First-principles data

At the DFT-LDA level, HfO2:La (Pca2₁, La on 12.5% of cation sites, 3.12% of O sites vacant for charge balance), dopants filling adjacent (010) cation planes in turn (Hf28La4O62 simulation cell under stress-free conditions, homogeneous 180° switching through the Pbcm structure with oxygen crossing the metal-atom planes) (remark: not checked against measurements; includes an atom's hop to another site) shows a switching barrier Eb of 135.0 meV per formula unit, an energy difference between the reversed and initial states at fixed dopant positions of 17.3 meV per formula unit and a c-axis spontaneous polarization, half the polarization change on switching of 64.7 μC/cm2.
At the LAK on r2SCAN geometries level, P63mc ZnO containing 2.6×10²¹ cm⁻³ of Hf_Zn substitutional defects (6.25% of Zn sites) (without spin-orbit coupling, r2SCAN cell size and shape kept as before doping, periodically spaced neutral dopants, local point group 3m) (remark: the same calculation in HSE06 missed its lab check; another form is close in energy, and other methods may prefer it; the Fermi level is uncertain) shows an EF − E_VBM of 3.505 eV and an upward shift of the absorption onset energy of 2.386 eV.
At the rev-vdW-DF2 level, atomic P adsorbed on Al-terminated NiAl(100) shows a shortest P-Al distance (adsorbate P, surface Al) of 2.48 angstrom.
At the DD-r2SCAN + one-dimensional multiphonon theory with HSE06 coupling level, a substitutional osmium impurity at the titanium site in tetragonal SrTiO3 (M_tot = 3 μ_B at q = +1, M_tot = 2 μ_B at q = 0) (remark: the carrier changes its orbital on the way; depends on the cell's size; may include a distortion of the host itself; from an extrapolated curve; such values missed their lab check badly, and real capture can be far faster) shows a direct NMP electron capture cross section, 300 K, charge state +1 of 1.6e-14 cm².
According to r2SCAN meta-GGA, an O atom (bonded to 1 Ga and 2 Zn; 3.24 Å from the defect) at an O vacancy (charge 0; the missing O was bonded to 2 Ga and 1 Zn; nearest metals Ga at 1.5 Å, Ga at 1.7 Å, Zn at 2.6 Å, Zn at 3.2 Å and Ga at 3.6 Å) in a-GaZnO (Ga:Zn = 2:1) (remark: not checked against measurements; a learned potential made the glass; with the core hole its sign may differ) has an initial-state O 1s core-level binding energy shift relative to the O average in the defect-free film of -0.23 eV and an initial-state O 1s core-level binding energy shift relative to the same atom in the defect-free structure of 0.20 eV.
According to PBEsol on rescaled r2SCAN geometries, an unsupported (111) film with a thickness of 0.49 nm, made of Nb3Al in Pm-3n (7-layer slab, Al-terminated on both sides) (remark: this method missed its lab check on elements' work functions) has a work function Φ of 3.83 eV.
According to r2SCAN meta-GGA, a substitutional carbon impurity at the arsenic site neighboring a substitutional silicon impurity at the gallium site in ZB GaAs (charge 0, atom: Ga with 1 C at 2.10 Å and 3 As at 2.50 to 2.53 Å, 2.1 Å from the defect) has a ground-state Bader charge of Ga of 0.81 e and a Bader charge difference Δq of Ga (defective minus pristine crystal) of 0.14 e.
At the r2SCAN on HSE06 geometries level, a substitutional gallium impurity at the silicon site in zincblende SiC (3C polytype, charge 0, spin 1/2, about C3v symmetry, nucleus: C with 4 Si at 1.88 to 1.89 Å, 6.31 Å from the atom with the most spin, mean of 3 alike) shows an atomic spin population (Voronoi partitioning) of 0.016 electrons.
According to r2SCAN meta-GGA, an O atom (bonded to 1 In and 2 Ga; 2.90 Å from the defect) at an O vacancy with one H 3.7 Å away (charge -1; as H on metal; the missing O was bonded to 1 In and 2 Ga; the metals nearest to the vacant site are In at 1.5 Å, In at 2.0 Å, In at 2.4 Å, In at 3.3 Å and Ga at 3.3 Å) in a-InGaO (In:Ga = 1:1) (remark: not checked against measurements; a learned potential made the glass; it may ionize in a larger cell; metals trap two of the electrons, and in HSE06 such forms are almost never as stable as charge +1; without the cell's charged background, about 0.2 eV higher per unit of positive charge; with the core hole its sign may differ) has an initial-state O 1s core-level binding energy shift relative to the O average in the defect-free film of 0.47 eV and an initial-state O 1s core-level binding energy shift relative to the same atom in the defect-free structure of 0.07 eV.
According to HSE06 on r2SCAN geometries, a Ga atom (bonded to 4 O; 3.41 Å from the defect) at an O vacancy holding two H (charge 0; as two H on metals; the missing O was bonded to 2 In, 1 Ga and 1 Zn; nearest metals Zn at 2.1 Å, In at 2.2 Å, Ga at 2.3 Å, In at 2.4 Å and In at 3.3 Å) in a-In–Ga–Zn–O with cation ratio In:Ga:Zn = 1:2:1 (remark: such values missed their lab check; a learned potential made the glass) has a quadrupole interaction constant C_Q of the ⁷¹Ga nucleus of 15.2 MHz.
At the r2SCAN meta-GGA level, Br at a vacancy trap on the Al sublattice of TiAlN2 in I41/amd (Br with 6 N, 3 Ti and 1 Al nearest neighbours, one Ti moved onto an Al site (Ti_Al antisite)) shows a closest Br-N contact of 2.23 angstrom, a closest Br-Ti contact of 2.45 angstrom, a closest Br-Al contact of 2.71 angstrom and a distance from Br to the nearest ideal Ti lattice site (vacant) of 0.51 angstrom.
At the r2SCAN+rVV10//rev-vdW-DF2 level, the reaction SiI3CH3* → CH3* + SiI3* on Si/Ti-terminated C54-TiSi2(131) (axes a < b < c) (remark: the same calculation in rev-vdW-DF2 missed its lab check; an adsorbate has partly split; it probably has a faster way to split; only an estimate, as no saddle converged) shows an activation barrier relative to the adsorbed reactant of 0.68 eV.
According to PBEsol ΔSCF on r2SCAN+rVV10 geometries, a C atom (bonded to 4 C) of intact adsorbed dicobalt hexacarbonyl tert-butylacetylene on pristine Cu(111) (coverage 0.67 × 10¹⁴ cm⁻²) (remark: not checked against measurements; partly dissociated, with a bond stretched by over 18%) has a core-level C 1s binding-energy shift (relative to C bonded to 4 C in gaseous CCTBA, after adding the adsorbate-free surface's work function) of -1.65 eV.
At the optB88-vdW//rev-vdW-DF2 level, the reaction RuCp2* → Ru(Cp)* + (Cp)* on Ru(10-15) precovered with 8.9 NH per nm² (surface cell area 1.69 nm²) (remark: the same calculation in rev-vdW-DF2 missed its lab check on clean surfaces' barriers; it binds differently on the clean surface) shows a change in transition-state energy from the clean surface, with both energies relative to the gas of 3.73 eV.
According to DFT (PBEsol), the band of the bend of OH bonded to Si (mixed with the Si-O stretch of OH bonded to Si; one mode per cell) at the reacting site before the step O-HfCl3* + H2Se → O-HfCl2(SeH)* + HCl (earlier: HfCl4 binds at O-H and loses Cl as HCl) on alpha-cristobalite SiO2 (101) surface carrying 4.9 × 10¹⁴ single silanols/cm² (cell area 1.6 nm²) (remark: not checked against measurements; rough, from few k-points) has an absolute IR intensity A per cell (E ∥ surface, both directions summed) of 210 km/mol.
According to PBEsol at r2SCAN's lattice, a missing oxygen atom neighboring a hydrogen interstitial in wurtzite BeO in P63mc (charge -3, C1 symmetry, local vibrational mode: the highest of 3, mainly a stretch of Be-H) (remark: rough, as the stretch pulls hard on its neighbours) has a harmonic vibrational frequency (104-site supercell, single k-point) of 2003 1/cm.